## CSi9 (I-4)
SevenNet-l3i5 (machine-learned potential) results
formation energy per atom: 0.10 eV per atom

## InS (indium monosulfide) (Fm-3m)
DFT-PBEsol results
formation energy per atom: -0.46 eV per atom
measured: InS (Pnnm): formation enthalpy = -133.9 kJ/mol (298 K)

## IrAg (P-6m2)
DFT-r2SCAN results
remark: doubtful: it includes the strain energy of another functional's geometry
formation energy per atom: 0.37 eV per atom

## NbSnSe4, sheet
DFT-PBE results
remark: doubtful: it includes the strain energy of another functional's geometry
formation energy per atom: -0.52 eV per atom